{"compound": "PdNi5Te6Se2", "space_group": "R3m", "system": "-1% biaxial strain in the (0001) plane", "method": "DFT (r2SCAN)", "a-axis lattice constant [angstrom]": 7.355, "c [angstrom]": 18.79, "density ρ [g/cm3]": 7.488, "mean NN distance [angstrom]": 2.459, "shortest Ni nearest-neighbour distance [angstrom]": 2.344, "largest Ni–ligand distance in the first coordination shell [angstrom]": 2.587}
{"compound": "TlInSe", "space_group": "C2/m", "system": "+1% biaxial strain in the (001) plane", "method": "DFT (r2SCAN)", "a-axis lattice constant [angstrom]": 13.31, "length of lattice vector b [angstrom]": 4.282, "c [angstrom]": 7.737, "density ρ [g/cm3]": 7.192, "mean NN distance [angstrom]": 2.893, "shortest Tl nearest-neighbour distance [angstrom]": 3.041}
{"compound": "In2Al2PAs3", "space_group": "Cmmm", "system": "at 2 GPa", "method": "DFT (r2SCAN)", "a-axis lattice constant [angstrom]": 7.706, "length of lattice vector b [angstrom]": 10.77, "c [angstrom]": 3.818, "density ρ [g/cm3]": 5.652, "mean NN distance [angstrom]": 2.676, "shortest In nearest-neighbour distance [angstrom]": 2.655}
{"compound": "Sn4Zn2S3Se3", "space_group": "No. 12", "system": "under an applied pressure of 4.5 GPa", "method": "DFT (r2SCAN)", "a-axis lattice constant [angstrom]": 20.59, "length of lattice vector b [angstrom]": 3.919, "c [angstrom]": 6.815, "density ρ [g/cm3]": 6.008, "mean NN distance [angstrom]": 2.718, "shortest S nearest-neighbour distance [angstrom]": 2.526}